Calculated properties

- La6RhZn2 [P-62m], neutral Rh-on-Zn antisite, 27-atom cell, from the pure elements: vdW-DF2 (remark: doubtful: it includes the strain energy of another functional's geometry) defect formation energy -0.9 eV
- TiPtAuCu [I-4m2]: hybrid DFT (HSE06) calculated VBM–CBM gap 0.0 eV
- IrNi₃Se₈ [P-3m1], 2D sheet, 2 monolayers: rVV10 near-Fermi-level density of states (DOS, window half-width ≈ 0.2 eV) 0.428 states/eV per atom
- TaNb₂WSe₈ [Pmm2], neutral tungsten-on-tantalum antisite defect (WTa), 48-site supercell, all Δμ = 0 relative to the elemental phases: HSE06+D3(BJ) (remark: doubtful: it includes the strain energy of another functional's geometry) defect formation energy 0.8 eV